Calculated properties

Q: What does PBEsol give for Na3LuBr6 [R3, No. 146]?
A: The hole effective mass (harmonic mean over directions) is 0.998 m₀, the Hill shear modulus is 7.30 GPa, the isotropic Young's modulus in the Voigt–Reuss–Hill (VRH) scheme is 19.42 GPa, the C11 is 28.39 GPa and the C12 is 15.20 GPa.

Q: What does r²SCAN give for CuBi2F8 [C2/m, No. 12] (remark: doubtful)?
A: The hole effective mass (harmonic mean over directions) is 3.986 m₀.

Task: estimate the rSCAN result for LiMgTlF4 [I4mm].
Answer: hole effective mass (harmonic mean over directions) 1.247 m₀

Q: What does r²SCAN+D3(BJ)-ATM give for MgHg2ZnS4 [R3m]?
A: The hole effective mass (harmonic mean over directions) is 0.319 m₀.

Q: What does LDA+U give for CoIrSb2Te2 [P2_1, No. 4] (remark: doubtful: the gap is so narrow that the bands may be inverted)?
A: The hole effective mass (harmonic mean over directions) is 0.231 m₀.

Task: estimate the r²SCAN+D3(BJ) result for Mg2VI6 [P-31m, No. 162] (remark: doubtful).
Answer: hole effective mass (harmonic mean over directions) 2.271 m₀

Q: What does PBEsol give for Ba2PBr [R-3m] (remark: doubtful)?
A: The hole effective mass (harmonic mean over directions) is 1.222 m₀.

Q: What does r²SCAN give for ordered Mg0.5Hg0.5Te0.25Se0.75 [Cm, No. 8] (remark: doubtful)?
A: The hole effective mass (harmonic mean over directions) is 0.310 m₀.

Q: What does r²SCAN give for ordered ScAl0.25In0.75O3 [P-1, No. 2] (remark: doubtful)?
A: The hole effective mass (harmonic mean over directions) is 2.304 m₀.

Q: What does MS1 give for CaMg5As4 [P-3m1]?
A: The hole effective mass (harmonic mean over directions) is 0.266 m₀.

Q: What does LDA give for ordered Ba0.75Sr0.25C2 [C2, No. 5] (remark: doubtful)?
A: The hole effective mass (harmonic mean over directions) is 3.070 m₀.

Q: What does PBEsol give for Li2MgBr2Cl2 [Cmmm, No. 65] (remark: doubtful)?
A: The hole effective mass (harmonic mean over directions) is 0.841 m₀.